Simulation summary

Within r2SCAN, the (0001) face of hexagonal-diamond germanium (16.5 Å film, hydrogen-capped) is found to have a conduction band minimum below the vacuum level of 4.0 eV. Within optB88-vdW, the (010) face of ordered Mg0.5Zn0.5O (Cm) (8.3 Å film) is found to have a conduction band minimum below the vacuum level of 3.5 eV. The (10-10) face of 4H-carborundum (P63mc) (5.3 Å film, hydrogen-capped) was studied in PBE, where its conduction band minimum below the vacuum level equals 1.9 eV. The (110) face of chalcopyrite copper indium selenide (I-42d) (8.2 Å film) was studied in PBEsol, where its conduction band minimum below the vacuum level equals 4.4 eV. In experiments on CuInSe2 (I-42d), the electron affinity is 4.58 eV. A sheet of BiSb3S3Te3 was studied in revPBE+D3(BJ) (remark: doubtful), where its conduction band minimum below the vacuum level equals 4.0 eV. The (100) face of AlNO4 (P21) (11.6 Å film) was studied in PBEsol, where its conduction band minimum below the vacuum level equals 4.9 eV. The (001) face of rutile germanium oxide (P42/mnm) (7.3 Å film) was studied in r2SCAN, where its conduction band minimum below the vacuum level equals 6.0 eV. Within PBE, the (100) surface of Cs2PdI2F4 (C2/m) (4.4 Å film) is found to have a conduction band minimum below the vacuum level of 4.5 eV. The (110) surface of CaCl2 (Fm-3m) (9.4 Å film) was studied in rev-vdW-DF2, where its conduction band minimum below the vacuum level equals 2.1 eV. The (010) face of Ga2Te3 (digallium tritelluride) (Cc) (12.9 Å film) was studied in PBEsol+D3, where its conduction band minimum below the vacuum level equals 4.4 eV. Within RPBE, the (110) face of ordered In0.5Ga0.5N (I-42d) (6.8 Å film) is found to have a conduction band minimum below the vacuum level of 4.2 eV. Within RPBE, the (001) face of ordered Sn0.5Ge0.5O2 (P21/c) (9.8 Å film) is found to have a conduction band minimum below the vacuum level of 6.4 eV. Within PBE, the (11-20) face of CdSiN2 (R3m) (4.8 Å film) is found to have a conduction band minimum below the vacuum level of 4.7 eV. The (010) face of Ge2BiSbTe5 (Cm) (12.1 Å film) was studied in PBEsol, where its conduction band minimum below the vacuum level equals 4.1 eV. The (010) surface of AgCuGeSe3 (Cm) (8.2 Å film) was studied in PBE+D3, where its conduction band minimum below the vacuum level equals 4.5 eV. The (010) face of CdSb (cadmium monoantimonide) (Pbca) (8.3 Å film) was studied in r2SCAN, where its conduction band minimum below the vacuum level equals 3.7 eV. The (100) face of HfSnO4 (Cmmm) (6.8 Å film) was studied in PBEsol, where its conduction band minimum below the vacuum level equals 6.0 eV. The (010) face of Ag2Na3F5 (Immm) (9.7 Å film) was studied in HSE06@PBE, where its conduction band minimum below the vacuum level equals 3.3 eV. Within PBEsol, the (010) face of ordered Ge0.5Si0.5O2 (Cmmm) (9.2 Å film) is found to have a conduction band minimum below the vacuum level of 5.5 eV. Within PBE+D3, a sheet of Ga5AlSe6 (remark: doubtful) is found to have a conduction band minimum below the vacuum level of 3.9 eV. The (11-20) face of Ca2SbBr (P-6m2) (7.9 Å film) was studied in SCAN, where its conduction band minimum below the vacuum level equals 2.5 eV. Within revPBE+D3(BJ), the (110) face of rock-salt strontium sulphide (Fm-3m) (12.7 Å film) is found to have a conduction band minimum below the vacuum level of 1.8 eV. The (100) surface of rutile TiO2 (P42/mnm) (11.5 Å film) was studied in PBEsol, where its conduction band minimum below the vacuum level equals 5.5 eV. As measured, TiO2 (rutile, P42/mnm) has an electron affinity of 4 eV (single crystal, vacuum-reduced n-type, derived using Au work function 4.9 eV, Au Schottky barrier height). Within PBEsol, a sheet of WSSe (P-3m1) (1 layer) (remark: doubtful) is found to have a conduction band minimum below the vacuum level of 3.9 eV. The (010) surface of AlBN2 (Cm) (6.7 Å film) was studied in PBEsol, where its conduction band minimum below the vacuum level equals 2.8 eV. Within PBE, the (100) face of ordered Cs0.5Rb0.5O (Imm2) (10.5 Å film) is found to have a conduction band minimum below the vacuum level of 1.1 eV. A sheet of GaS (gallium monosulfide) (R3m) (1 layer) was studied in PBE+D3(BJ), where its conduction band minimum below the vacuum level equals 3.8 eV. Within PBEsol, the (11-20) face of ordered Ga0.5Al0.5P (P3m1) (7.8 Å film) is found to have a conduction band minimum below the vacuum level of 3.9 eV. A sheet of ordered AlSe0.5S0.5 was studied in PBE+D3(BJ) (remark: doubtful), where its conduction band minimum below the vacuum level equals 3.9 eV. The (110) face of rock-salt sodium hydride (10.2 Å film) was studied in HSE06, where its conduction band minimum below the vacuum level equals 1.0 eV. Within r2SCAN, a sheet of PtSnS2Se2 (Pm) (2 layers) (remark: doubtful) is found to have a conduction band minimum below the vacuum level of 4.6 eV. The (0001) face of ecandrewsite (zinc metatitanate) (4.7 Å film) was studied in TPSS, where its conduction band minimum below the vacuum level equals 3.0 eV.